## Mn2CuCd (F-43m), on the lattice of Mn2CuIn
DFT-PBEsol results
density of electronic states g(E) within roughly 0.2 eV on either side of the Fermi level: 0.848 states/eV per atom
average vF: 2.955 10⁵ m/s
degree of spin polarisation around EF: 2.21 %
maximum atom-resolved spin moment: 3.387 μB

## ordered AlAs0.4Sb0.6 (R-3m)
DFT-HSE06 results
density of electronic states g(E) within roughly 0.2 eV on either side of the Fermi level: 0.321 states/eV per atom

## Ti6C (P-31m)
HISS results
density of electronic states g(E) within roughly 0.2 eV on either side of the Fermi level: 0.245 states/eV per atom
arithmetic mean of the Voigt and Reuss shear moduli: 105.2 GPa
Young's modulus (Voigt–Reuss–Hill average): 257.1 GPa
elastic modulus C11: 296.4 GPa
elastic modulus C12: 89.55 GPa
elastic modulus C13: 72.03 GPa

## Mo2FeGaN (P4/mmm)
DFT-r2SCAN results
density of electronic states g(E) within roughly 0.2 eV on either side of the Fermi level: 0.510 states/eV per atom
degree of spin polarisation around EF: -6.99 %
arithmetic mean of the Voigt and Reuss shear moduli: 114.5 GPa
Young's modulus (Voigt–Reuss–Hill average): 294.5 GPa
elastic modulus C11: 498.0 GPa
elastic modulus C12: 92.71 GPa

## CrMoRu6 (P-6m2), ε_[11-20] = +3%, uniaxial
DFT-PBEsol results
density of electronic states g(E) within roughly 0.2 eV on either side of the Fermi level: 1.080 states/eV per atom
strain energy: 15.51 meV atom⁻¹
axial stress under uniaxial loading (tensile positive): 11.63 GPa

## Br6KRe (R-3)
revTPSS results
density of electronic states g(E) within roughly 0.2 eV on either side of the Fermi level: 0.588 states/eV per atom
degree of spin polarisation around EF: 100 %
maximum atom-resolved spin moment: 1.605 μB

## LaNi2Al2 (P4/nmm)
DFT-r2SCAN results
density of electronic states g(E) within roughly 0.2 eV on either side of the Fermi level: 0.719 states/eV per atom

## BOSbV (P4/nmm)
MS2 results
density of electronic states g(E) within roughly 0.2 eV on either side of the Fermi level: 0.440 states/eV per atom
degree of spin polarisation around EF: 61.87 %
maximum atom-resolved spin moment: 2.334 μB

## GeHf4Si2Zn (P-6m2)
HISS results
density of electronic states g(E) within roughly 0.2 eV on either side of the Fermi level: 0.478 states/eV per atom

## AlAuMg3PtY3 (P-6)
DFT (LDA) results
remark: doubtful
density of electronic states g(E) within roughly 0.2 eV on either side of the Fermi level: 0.826 states/eV per atom

## Au2CoIn2 (P3m1)
DFT-PBEsol results
density of electronic states g(E) within roughly 0.2 eV on either side of the Fermi level: 0.757 states/eV per atom
degree of spin polarisation around EF: -44.08 %
arithmetic mean of the Voigt and Reuss shear moduli: 29.89 GPa
Young's modulus (Voigt–Reuss–Hill average): 82.51 GPa
elastic modulus C11: 156.6 GPa
elastic modulus C12: 108.9 GPa

## Ag9Li (Pmmm)
DFT-HSE06 results
density of electronic states g(E) within roughly 0.2 eV on either side of the Fermi level: 0.239 states/eV per atom